Calculated properties

formula; system; functional; remark; N-H bond length (charge state 0) [Å]; harmonic N-H stretch wavenumber (charge state 0) [cm-1]; anharmonic N-H stretch wavenumber (charge state 0) [cm-1]; harmonic N-D stretch wavenumber (charge state 0) [cm-1]; anharmonic N-D stretch wavenumber (charge state 0) [cm-1]
Mg on Ga's site with added H near the interface of Si3N4 on the polar faces of GaN; Ga-face GaN(0001)/Si3N4, interface no. 1, 0.9 Å on the GaN side; r²SCAN; "one site in one model; its depth differs with its charge; this method missed its lab check"; 1.023; 3391; 3231; 2478; 2392